1. HfPdPtIn (space group F-43m, cubic): r2SCAN meta-GGA states at the Fermi level per eV per atom of its element (Hf 5d) 0.79, states at the Fermi level per eV per atom of its element (Pd 4d) 0.31, states at the Fermi level per eV per atom of its element (Pt 5d) 0.30, states at the Fermi level per eV per atom of its element (In 5s) 0.032, states at the Fermi level per eV per atom of its element (In 5p) 0.37
2. Sc4Ir3Al (space group P4/mmm, tetragonal): r2SCAN meta-GGA states at the Fermi level per eV per atom of its element (Sc 3d) 0.31, states at the Fermi level per eV per atom of its element (Ir 5d) 0.27, states at the Fermi level per eV per atom of its element (Al 3p) 0.15
3. LaAgSi (space group P63/mmc): r2SCAN meta-GGA states at the Fermi level per eV per atom of its element (La 5d) 0.29, states at the Fermi level per eV per atom of its element (La 4f) 0.020, states at the Fermi level per eV per atom of its element (Ag 4d) 0.031, states at the Fermi level per eV per atom of its element (Si 3p) 0.070
4. Hf4GaC2S (space group P-6m2, hexagonal): r2SCAN meta-GGA states at the Fermi level per eV per atom of its element (Hf 5d) 0.31, states at the Fermi level per eV per atom of its element (Ga 4s) 0.020, states at the Fermi level per eV per atom of its element (Ga 4p) 0.12, states at the Fermi level per eV per atom of its element (C 2p) 0.025, states at the Fermi level per eV per atom of its element (S 3p) 0.021
5. YZn11Ga (space group C2/m): r2SCAN meta-GGA states at the Fermi level per eV per atom of its element (Y 4d) 0.58, states at the Fermi level per eV per atom of its element (Zn 3d) 0.007, states at the Fermi level per eV per atom of its element (Ga 4s) 0.049, states at the Fermi level per eV per atom of its element (Ga 4p) 0.26
6. Sc10RuZn3 (space group P6_3/mmc, hexagonal): r2SCAN meta-GGA states at the Fermi level per eV per atom of its element (Sc 3d) 0.76, states at the Fermi level per eV per atom of its element (Ru 4d) 0.16, states at the Fermi level per eV per atom of its element (Zn 3d) 0.013
7. Ba2Au3SnSb4 (space group P-4m2, tetragonal): r2SCAN+rVV10 states at the Fermi level per eV per atom of its element (Ba 5d) 0.16, states at the Fermi level per eV per atom of its element (Au 5d) 0.089, states at the Fermi level per eV per atom of its element (Sn 5s) 0.074, states at the Fermi level per eV per atom of its element (Sn 5p) 0.29, states at the Fermi level per eV per atom of its element (Sb 5s) 0.041, states at the Fermi level per eV per atom of its element (Sb 5p) 0.31
8. ReBr5 (space group P-1, triclinic): r2SCAN+rVV10 states at the Fermi level per eV per atom of its element (Re 5d) 1.17, states at the Fermi level per eV per atom of its element (Br 4p) 0.35
9. Y2Fe2Al (space group Immm): r2SCAN meta-GGA states at the Fermi level per eV per atom of its element (Y 4d) 0.52, states at the Fermi level per eV per atom of its element (Fe 3d) 0.61, states at the Fermi level per eV per atom of its element (Al 3p) 0.59
10. Ni14GaSi (space group P4/mmm, tetragonal): r2SCAN meta-GGA states at the Fermi level per eV per atom of its element (Ni 3d) 1.22, states at the Fermi level per eV per atom of its element (Ga 4s) 0.063, states at the Fermi level per eV per atom of its element (Ga 4p) 0.18, states at the Fermi level per eV per atom of its element (Si 3p) 0.25
11. Mg4AgAu5 (space group P4/mmm, tetragonal): r2SCAN meta-GGA states at the Fermi level per eV per atom of its element (Ag 4d) 0.039, states at the Fermi level per eV per atom of its element (Au 5d) 0.047
12. ZrMn2Al10 (space group Cmcm): r2SCAN meta-GGA states at the Fermi level per eV per atom of its element (Zr 4d) 1.09, states at the Fermi level per eV per atom of its element (Mn 3d) 1.10, states at the Fermi level per eV per atom of its element (Al 3p) 0.21